Computed values

We ran DFT (r2SCAN) on Pd3Si4 (space group R-3m) (+2.4% biaxial strain in the (0001) plane) and found that its εzz (z normal to the (0001) plane) is -1.805 %.
We ran MN15-L on the Hf-Fe-Al compound HfFe2Al (space group Fm-3m) (+2% strain applied along the [110] axis) and found that its DOS within ~0.2 eV of EF is 0.834 states/eV per atom, its average band velocity magnitude at EF is 2.822 10⁵ m/s, its degree of spin polarisation around EF is -40.89 % and its maximum local spin moment is 2.706 μB.
We ran hybrid DFT (HSE06) on Pb2Zn2SSe3 (space group R3m) (on the lattice of Pb2Cd2SSe3) and found that its calculated minimum vertical band gap is 1.784 eV.
We ran DFT (r2SCAN) on Si7C (space group Pm) (biaxial ε∥ = +2%, (100) plane) and found that its DOS within ~0.2 eV of EF is 0.049 states/eV per atom, its E_strain is 11.00 meV/atom and its mean in-plane stress σ∥ (positive = tensile) is 4.930 GPa.
When Ca2Ni3As (calcium nickel arsenide) (space group R-3m) is calculated with DFT (r2SCAN), the ρ_calc is 5.772 g/cm3, the mean nearest-neighbour (NN) spacing is 2.679 Å, the cell length a is 5.191 Å, the lattice parameter c is 12.25 Å and the mean bond length between the Ca site and its 16 nearest neighbours is 3.040 Å.
When InAlO3 (indium aluminum oxide) (space group R3c) (biaxial ε∥ = -2%, (10-10) plane) is calculated with GW (G₀W₀@HSE06), the calculated band gap is 4.87 eV.
When RbAuF6 (rubidium gold fluoride) (space group R-3) is calculated with PBEsol+D3(BJ) (remark: doubtful), the conduction-band effective mass is 5.33 m₀.
When VW3Se6Te2 (space group P-6m2) is calculated with DFT-LDA (remark: doubtful: the average over energy may be far from the value at the Fermi level itself, and can even change the other way), the DOS within ~0.4 eV of EF is 0.243 states/eV per atom.
When Mo2AlN (molybdenum aluminum nitride) (space group P63/mmc) (biaxial ε∥ = +2%, (11-20) plane) is calculated with DFT (r2SCAN), the DOS within ~0.2 eV of EF is 0.569 states/eV per atom, the E_strain is 10.46 meV/atom and the mean in-plane stress σ∥ (positive = tensile) is 7.539 GPa.
We ran DFT (r2SCAN) on the Cr-Rh compound CrRh (space group Amm2) and found that its enthalpy of formation is 0.08 eV atom⁻¹.
We ran hybrid DFT (HSE06) on CuGaOTe (space group P4/nmm) and found that its calculated band gap is 0.00 eV.
When the Ta-Ir-Bi compound Ta4Ir5Bi5 (space group I-4) is calculated with mBJ (remark: doubtful), the conduction-band effective mass is 0.44 m₀.
We ran DFT (PBEsol) on Ga2Al4N5As (space group Cm) and found that its DOS within ~0.4 eV of EF is 0.071 states/eV per atom.
We ran DFT (PBEsol) on Nb4Fe5Ge (niobium iron germanide) (space group P4/mmm) and found that its total magnetic moment per atom is 0.39 μB per atom.
When GaAlSe2 (space group I4/mcm) is calculated with DFT (PBEsol), the atomic volume is 22.3 Å3/atom.
When lithia (Li2O) (space group Pnma) (-0.75% strain applied along the [001] axis) is calculated with hybrid DFT (HSE06) (remark: doubtful: the differences between the cells may be largely numerical noise or rounding), the conduction-band effective mass is 0.77 m₀.